First-principles data

compound  system  theory  remark  lg(r_net / s⁻¹) per site, competing pathways excluded, T = 150 °C  lg(r_net / s⁻¹) per site, competing pathways excluded, T = 250 °C  lg(r_net / s⁻¹) per site, competing pathways excluded, T = 350 °C
bare Ru(0001)  reaction SiH3(NiPr2) → SiH3* + NiPr2* (SiH3(NiPr2) = (diisopropylamino)silane) at a full inhibitor layer of butanethiol (bound by BuSH → C4H9S* + ½ H2; 5.7 per nm²), less one molecule per cell,, 1.57 nm² cell, gas at 10 Pa  transition-state theory on rev-vdW-DF2//r2SCAN+rVV10  not checked against measurements; from a constrained structure, not a true saddle; the final products' energy is unknown; the inhibitors move aside, over an unknown barrier; with estimated vibrations  -28.2  -23.0  -19.4
a-SiO₂ with an OH site density of 4.1 sites/nm²  reaction Mo(cht)(CO)3 → Mo(cht)(CO)2* + CO (Mo(cht)(CO)3 = tricarbonyl(cycloheptatriene)molybdenum) at a full inhibitor layer of trimethoxy(propyl)silane (bound by Si(nPr)(OMe)3 + H* → SiC5H13O2* + CH4O; 2.8 per nm²), less one molecule per cell,, lateral cell area 1.45 nm², under 10 Pa of gas  transition-state theory on r2SCAN+rVV10  not checked against measurements; from a constrained structure, not a true saddle; one patch of a glass that a learned potential made; the slab has a lower form; with estimated vibrations  -8.3  -6.9  -6.0